Calculations on the (0001) face of rhombohedral aluminum molybdenum oxide (Al₃MoO₆) [#155] with r2SCAN+U yield a surface energy σ of 1.59 J m-2.
Calculations on rhombohedral ScMgLiTeO₆ [#146] with DFT-r2SCAN yield a formation energy of -2.39 eV per atom.
Calculations on tetragonal magnesium indium telluride (MgIn₂Te₄) [#82] with DFT-PBEsol yield a volume of 34.5 A^3/atom.
Calculations on the (210) face of tetragonal scandium rhodium boride (Sc₃Rh₅B₂) [#127] with DFT-r2SCAN yield a surface energy σ of 2.27 J m-2.
Calculations on orthorhombic calcium lutetium yttrium oxide (CaLuYO₄) [#62] with PBEsol, at the ground state's structure yield an estimated energy separation from the Ce³⁺ 5d state to the conduction band minimum of 0.47 eV.
Calculations on a (221)-oriented Heusler AlNi₂Sc surface (spin-paired calculation) with DFT-r2SCAN yield a surface energy σ of 1.87 J m-2.
With DFT-r2SCAN, we obtain for Mg4SnGe11Se24 [P312] a formation energy of -0.50 eV per atom.
With DFT-r2SCAN, we obtain for the (0001) face of trigonal magnesium titanium nitride (Mg₃Ti₄N₄) [#164] (remark: on (0001), nearest to Mg) a DFT-r2SCAN reaction barrier for H₂O dissociation starting from the free molecule and clean surface of 0.03 eV, a r2SCAN H₂O* dissociation barrier of 0.42 eV and a TS energy for H₂O bond scission calculated with the r2SCAN meta-GGA of 0.03 eV.
Calculations on EuAg8Hg15Ga8S32 [P-4] with DFT-r2SCAN yield a mass density of 6.07 g/cc, an E_compound − E_competing phases of 31 meV per atom and an E_coh per atom of 2.81 eV per atom.
With DFT-r2SCAN, we obtain for cubic LuIn₃ intermetallic [#221] a mass density of 9.09 g/cc, an E_compound − E_competing phases of -66 meV per atom, an E_coh per atom of 3.30 eV per atom and an electronic density of states at the Fermi level N(E_F) of 0.48 per eV per atom.
With DFT-r2SCAN, we obtain for BiTa7O19 [P-6c2] a shear modulus μ of 36 GPa and an E-modulus of 101 GPa.
With r2SCAN+rVV10, we obtain for the (110) surface of ZnInAsSe3 [Pmn21] a surface energy σ of 0.37 J m-2.
With DFT-r2SCAN, we obtain for a (131̄)-oriented monoclinic Mg₂CaLi₄Si₂N₆ surface [#12] a surface energy σ of 1.10 J m-2.
With r2SCAN+U, we obtain for monoclinic vanadium oxide (V₂O₅) [#14] a formation energy of -2.28 eV per atom. In the lab, V2O5 (Pmmn) shows a formation enthalpy of -2.296 eV/atom (298.15 K).
With DFT-r2SCAN, we obtain for the (010) surface of KNiIn4 [Cmcm] (no spin) a surface energy σ of 0.52 J m-2.
Calculations on orthorhombic Sb₂Te₃ [#62] with r2SCAN+D4 yield a formation energy of -0.10 eV per atom. Measurements on Sb2Te3 (R-3m) find a formation enthalpy of -13.9 kcal/mol (298 K, EMF).
With DFT-r2SCAN, we obtain for tetragonal TaNb₂Bi intermetallic [#129] a formation energy of -0.03 eV per atom.
With DFT-HSE06, we obtain for orthorhombic lithium tantalum oxide (LiTaO₃) [#62] a magnetic moment per atom of 0.00 μB per atom.
With DFT-r2SCAN, we obtain for cubic Ga₃Na₃Sb₄O₁₂ [#220] a formation energy of -1.74 eV per atom.
With a learned potential, on a structure that the potential relaxed and DFT didn't, we obtain for RuAs [P4/nmm] a volume after relaxation with a machine-learning interatomic potential instead of DFT of 19.58 A^3/atom, a ΔE_f with both energy and relaxation from an ML potential instead of DFT of 0.104 eV per atom and a ΔE_MLIP vs. competing phases (MLIP-relaxed, not DFT-relaxed) of 462 meV per atom.
Calculations on trigonal Ga₂ScLuSrOS₆ [#149] with r2SCAN+rVV10 yield a mass density of 3.97 g/cc, an E_compound − E_competing phases of 191 meV per atom and an E_coh per atom of 4.99 eV per atom.
Calculations on monoclinic scandium telluride (Sc₂Te₃) [#10] (spin-paired calculation) with r2SCAN+rVV10 yield a mass density of 5.25 g/cc and an E_coh per atom of 4.60 eV per atom. As measured, Sc2Te3 (phase not stated) has a density of 5.29 g/cm³ and a cohesive energy of 4.38 eV per atom (heats of formation).
With DFT-r2SCAN, we obtain for tetragonal titanium tantalum oxide (TiTa₂O₆) [#136] a magnetic moment per atom of 0.00 μB per atom.
With r2SCAN+rVV10, we obtain for rock-salt RbI [#225] a mass density of 3.62 g/cc, an E_compound − E_competing phases of -283 meV per atom and an E_coh per atom of 2.85 eV per atom. Experiment gives it a density of 3.55 g/cm³ (NaCl type) and a cohesive energy of 125 kcal/mol (six-coordinate structure).
With DFT-r2SCAN, we obtain for monoclinic zinc scandium aluminum oxide (ZnScAlO₄) [#10] a shear modulus μ of 77 GPa and an E-modulus of 203 GPa.
Calculations on rhombohedral Ag₂GeTeO₆ [#146] with r2SCAN+rVV10 yield a formation energy of -1.08 eV per atom.
Calculations on the (102) surface of LiBa4BiTe3 [Pnma] with r2SCAN+rVV10 yield a surface energy σ of 0.50 J m-2.
Calculations on tetragonal Cu₄Ni₂₀Ta₄NaTe₄ [#123] with DFT-r2SCAN yield a mean surface energy of the equilibrium morphology of 0.42 J m-2, a percentage of total facet area from the dominant form in the equilibrium morphology of 83 %, a Wulff shape flatness of 8.71, a degree of elongation of the equilibrium particle shape of 1 and a sphericity (Wulff construction) of 0.48.
Calculations on the (111) face of tetragonal rubidium barium vanadium oxide (RbBa₂VO₅) [#140] with DFT-r2SCAN yield a surface energy σ of 0.60 J m-2.
Calculations on triclinic NH₄Tl₃Ge₄Cl₁₂ [#1] with r2SCAN+rVV10 yield a formation energy of -0.97 eV per atom.
Calculations on the (213) face of tetragonal TiNbAl₂ intermetallic [#139] with DFT-r2SCAN yield a vacuum work function of 4.09 eV.
Calculations on rhombohedral TlCO₃ [#148] with r2SCAN+rVV10 yield a volume of 14.4 A^3/atom.